Simulation summary

We ran r2SCAN meta-GGA on Al_Ga with added F near the a-HfO$_{2}$/a-InGaZnO$_{4}$ interface (6.4 Å deep in a-InGaZnO$_{4}$, measured from interface 1) (remark: one site in one model; not checked against measurements) and found that its energy released on binding a free F atom, with the Fermi level at the valence-band maximum of amorphous InGaZnO$_{4}$ is 2.17 eV, its energy gain on capture of a free F atom (positive if bound), Fermi level at the centre of the a-InGaZnO$_{4}$ gap is 2.92 eV and its detachment energy of fluorine as a free atom when the Fermi level lies at the conduction band edge of amorphous InGaZnO$_{4}$ is 3.68 eV.
We ran HISS on an O vacancy with added F near the interface of monoclinic HfO2(001) on amorphous SiO2 (0.2 Å into the monoclinic HfO2 from interface 1) (remark: one site in one model; the defect moves or rebonds away from this site; includes a wider rearrangement of the stack; its depth differs with its charge; not checked against measurements) and found that its E$_{b}$(F) at constant q = +1 (vs. free F atom, E$_{b}$ > 0 means bound) is 7.20 eV, its E$_{b}$(F) at constant q = -1 (vs. free F atom, E$_{b}$ > 0 means bound) is 6.34 eV, its binding energy (positive if bound) relative to a free F atom (Fermi level at the VBM of monoclinic HfO2) is 0.13 eV, its binding energy (positive if bound) relative to a free F atom (Fermi level at mid-gap of monoclinic HfO2) is 3.38 eV and its binding energy (positive if bound) relative to a free F atom (Fermi level at the CBM of monoclinic HfO2) is 6.12 eV.
We ran HISS on an O vacancy with added F near the SiO$_{2}$/Si(001) interface (model 3) (1.8 Å deep in a-SiO$_{2}$, measured from interface 1) (remark: one site in one model; its depth differs with its charge; not checked against measurements) and found that its E$_{b}$(F) at constant q = 0 (vs. free F atom, E$_{b}$ > 0 means bound) is 4.43 eV and its binding energy E$_{b}$ with respect to a free F atom (E$_{F}$ at the Si CBM, E$_{b}$ > 0 if bound) is 4.43 eV.
We ran HISS on carbon on oxygen's site with extra fluorine near the interface of amorphous SiO$_{2}$ on amorphous InGaZnO$_{4}$, model 2 (3.7 Å deep in a-InGaZnO$_{4}$, measured from interface 1) (remark: one site in one model; includes a wider rearrangement of the stack; an unsure charge correction; not checked against measurements) and found that its E$_{b}$(F) at constant q = +4 (vs. free F atom, E$_{b}$ > 0 means bound) is 4.56 eV, its energy released on binding a free F atom, with the Fermi level at the valence-band maximum of amorphous InGaZnO$_{4}$ is 2.16 eV, its energy gain on capture of a free F atom (positive if bound), Fermi level at the centre of the a-InGaZnO$_{4}$ gap is 3.94 eV and its detachment energy of fluorine as a free atom when the Fermi level lies at the conduction band edge of amorphous InGaZnO$_{4}$ is 6.32 eV.